Simulation summary

compound, system, functional, spin population summed over all Mg atoms [electrons], spin population summed over all O atoms [electrons], spin population summed over all Ti atoms [electrons]
magnesium monoxide, "v_Mg–Ti_Mg complex, Q = -1, S = 1/2, point group ~Cs", r2SCAN on HSE06 geometries, 0.01, 0.10, 0.89